According to r2SCAN, an In atom (neighbours O at 2.14, 2.14, 2.15, 2.18, 2.20 and 2.36 Å; nearest metal Zn at 2.99 Å; 4.17 Å from the defect) at an O vacancy holding two H (charge +1; as two H on metals; the missing O was bonded to 2 In and 1 Ga; nearest metals Ga at 1.7 Å, In at 2.1 Å, Zn at 3.1 Å, In at 3.3 Å and Zn at 3.3 Å) in amorphous In-Ga-Zn-O (In:Ga:Zn = 5:1:6) (remark: a learned potential made the glass; the structure isn't a minimum in HSE06; this form is never the stable one in HSE06) has a s-projected atomic spin population (PAW sphere) of -0.001 electrons, an atomic p spin population (PAW sphere) of 0.001 electrons and a d-orbital spin population in the atom's PAW sphere of 0.001 electrons. At the ωB97M-V without VV10//ωB97X-D3(BJ) level, gaseous TaCl2(NH2) (name: amidodichlorotantalum) (remark: not checked against measurements; a ground state's spin is unsure; spin-contaminated) shows a mean static electronic polarizability ⟨α⟩ of 12.7 Å^3. At the ωB97M-V//ωB97X-D3(BJ) level, the gas-phase dissociation MoCl5(NHMe)⁻ → MoCl5⁻ + NHMe (remark: not checked against measurements; far from the other functionals) shows a dissociation energy at 0 K of 1.41 eV. At the ωB97X-D3(BJ) level, gaseous PMe2(NEt2)⁺ (doublet, cation of: (diethylamino)dimethylphosphine) shows a Hirshfeld charge q(P) of 0.39 e, a net charge on each methyl ligand from Hirshfeld population analysis of 0.13 e, a Hirshfeld fragment charge q(NEt2) of 0.34 e, an unpaired spin population on phosphorus from Hirshfeld analysis of 0.49, a Hirshfeld spin population of each methyl group bound to the central atom of 0.07 and a Hirshfeld spin population of the diethylamido group of 0.36. At the HSE06 + transition-state theory with a kT/h prefactor level, the •Si≡Si3 defect near the Al2O3/Si(001) interface (0.9 Å into the Si from interface 1, the upper (001) face of Si against Al2O3, total charge 0, reaction: Si• + HF → Si-F + H) (remark: one path at one site in one model; the released atom ends up bonded, not free; more than one step, with one saddle converged; not checked against measurements) shows a log10(k_reverse [s⁻¹]) at 125 °C, incl. ZPE of 7.9 and a log10(k_reverse [s⁻¹]) at 400 °C, incl. ZPE of 10.2. At the r2SCAN with semicore states level, an In atom (bonded to 6 O at 2.08 to 2.54 Å) in low-density a-InGaZnO4 (ρ = 5.24 g/cm³) (undefected host, quenched structure no. 5) (remark: such values missed their lab check, which had only other elements; a learned potential made the glass) shows a C_Q(¹¹⁵In) of 177 MHz. At the PBEsol level, the band of the rock of NH2 bonded to Si (7 modes per cell) at the reacting site before the step N-H* + MoF6 → N-MoF5* + HF on β-Si3N4(0001) with 6.0 NH2/nm² and 6.0 NH/nm² (1.5 nm² per periodic cell) (remark: not checked against measurements; rough, from few k-points) shows an in-plane IR intensity per cell (x + y) of 650 km/mol. At the PBEsol level, the band of the rock of GeH3 bonded to Ge (2 modes per cell) at the reacting site before the step GeH3* → GeH* + H2(g) (at the two atoms of one dimer (Ge-GeH3 and Ge-H)) on otherwise H-terminated Si(001)-2×1 (2.4 nm² per periodic cell) (remark: not checked against measurements) shows an IR intensity per cell from the dynamic dipole normal to the surface of 0.9 km/mol. According to r2SCAN+rVV10, the reaction SiH3* → SiH2* + H* (decomposition of an adsorbed fragment; the group's H moves to a surface Si atom that is three or more bonds from its site, and its Si atom bonds to a surface Ge atom that is two bonds from its site) at the two atoms of one dimer (Si-SiH3 and Si-H) on otherwise clean Si(001)-2×1, with one Ge atom in the nearest like top site that isn't bonded to the site (2.36 nm² cell) (remark: a structure isn't fully relaxed) has a ZPVE correction to the activation barrier of -0.11 eV. At the r2SCAN-D4//ωB97X-D3(BJ) level, the gas-phase dissociative electron attachment e⁻ + CF3OCHF2 → CF3O⁻ + CHF2 (parent molecule: difluoromethyl trifluoromethyl ether) (remark: not checked against measurements) shows a minimum energy thermochemically required for the reaction at 0 K of -0.18 eV. At the ωB97X-D3(BJ) level, gaseous MoF (name: molybdenum monofluoride) shows an interatomic distance d(Mo-F) of 1.897 Å. According to ωB97M-V//ωB97X-D3(BJ), the gas-phase F-loss channel [CoF(CO)3]⁺ → [Co(CO)3]⁺ + F (remark: not checked against measurements; a ground state's spin is unsure) has a dissociation energy at 0 K of 3.21 eV. According to r2SCAN + Boltzmann transport with a constant relaxation time, Ge1 Ni2 (P6_3/mmc, no. 194) (after r2SCAN structural relaxation) (remark: this method missed its lab check on Hall coefficients for a constant mean free path; the lattice has imaginary phonons at 295 K in one or more functionals) has a low-field ordinary Hall constant at 295 K for a field applied along the a direction (positive if hole-like) of 0.352 ×10⁻¹⁰ m³/C, a low-field ordinary RH (295 K, H ∥ c) of 1.85 ×10⁻¹⁰ m³/C and an orientationally averaged weak-field ordinary Hall coefficient at 295 K of 0.850 ×10⁻¹⁰ m³/C. According to B2GP-PLYP-D3(BJ)//ωB97X-D3(BJ), the gas-phase dissociation SH(NEt2) → SH + NEt2 (remark: not checked against measurements) has a bond dissociation energy (BDE) at 0 K of 2.43 eV. At the scalar-relativistic r2SCAN level, an isolated neutral Li–Si atom pair (collision: head-on, energy: CM frame, electronic state: lowest found) (remark: not checked against measurements) shows a classical turning point at 1 eV of 1.614 Å, a classical turning point at 3 eV of 1.471 Å, a classical turning point at 10 eV of 1.145 Å, a classical turning point at 30 eV of 0.836 Å, a classical turning point at 100 eV of 0.581 Å and a classical turning point at 300 eV of 0.3859 Å. According to transition-state theory on optB88-vdW//r2SCAN+rVV10, tricarbonyl(trimethylenemethane)ruthenium adsorbed on a full inhibitor layer of methanesulfonic acid (bound by MeSO3H + OH* → CH3SO3* + H2O; 0.7 per nm²) on methylated a-SiO2 slab modeling SiOCH, bearing 2.8 Si-CH3 groups and 1.4 OH groups per nm² (lateral cell area 1.45 nm², under 10 Pa of gas) (remark: not checked against measurements; one patch of a glass that a learned potential made; the slab may have a lower form; with estimated vibrations) has a common logarithm of the fraction of sites occupied by the intact molecule at equilibrium at 250 °C, disregarding reactions of -8.3. According to CCSD(T)//ωB97X-D3(BJ), the gas-phase dissociative electron attachment e⁻ + MoCl3(OMe) → MoCl3⁻ + OCH3 (remark: not checked against measurements) has a minimum energy thermochemically required for the reaction at 0 K of 0.87 eV. At the r2SCAN-D4//ωB97X-D3(BJ) level, the gas-phase dissociation CF2=CH → C2HF + F (parent molecule: 2,2-difluorovinyl radical) (remark: not checked against measurements) shows a bond dissociation energy (BDE) at 0 K of 3.07 eV. At the scalar-relativistic r2SCAN level, an isolated neutral Cs–Ir atom pair (most stable electronic state found, plus sign indicates excess positive charge on the Ir side) shows a dipole moment μ at an interatomic distance of 0.4 Å of -3.71 D, a dipole moment μ at an interatomic distance of 0.45 Å of -4.81 D, a dipole moment μ at an interatomic distance of 0.5 Å of -2.16 D, a dipole moment μ at an interatomic distance of 0.6 Å of -2.67 D, a dipole moment μ at an interatomic distance of 0.7 Å of -3.85 D and a dipole moment μ at an interatomic distance of 0.8 Å of -0.07 D. According to PBEsol ΔSCF on r2SCAN+rVV10 geometries, a surface Mo atom (bonded to 2 O and 10 Mo, and to Cl of the adsorbate; 1.1 Å below the adsorbate-free surface's top heavy atom; one of 2 alike) beside the adsorbed product of the step HfCl4 → HfCl3* + Cl* on Mo(110), with half a layer of O in threefold hollows (2×1) (coverage 0.89 per nm²) (remark: its lab check passed, but had no case like this; the product may have lower forms) has a Mo 3d5/2 core-level binding energy relative to EF (calibrated against one experimental peak) of 228.24 eV and a Mo 3d5/2 binding energy shift relative to the substrate peak of 0.34 eV. At the rev-vdW-DF2 level, Al(CH3)Cl* → AlCl* + CH3* on Al/Rh-terminated RhAl(110) (remark: this method puts whole depositions too far uphill) shows an energy change of the surface reaction, each species adsorbed on its own of 0.04 eV. According to optB88-vdW//rev-vdW-DF2, Rh(CH2CHCH2)3* on O-precovered Rh(111), 10.2 O nm⁻² (slab cell with a surface area of 1.57 nm²) (remark: the same calculation in rev-vdW-DF2 missed its lab check on clean surfaces) has an adsorption energy E_ads (negative = bound) of -1.46 eV. At the r2SCAN+rVV10 level, Fe_4 on single-layer WSe2 (not reacted with the substrate) (remark: this method missed its lab check; the flat form isn't level) shows an energy of the heaped or upright form less the flat-lying form of -0.39 eV. According to ωB97M-V//ωB97X-D3(BJ), the gas-phase dissociation TiCp(OMe)3 → TiCp(OMe)2 + OCH3 (remark: not checked against measurements) has a bond dissociation energy (BDE) at 0 K of 3.35 eV.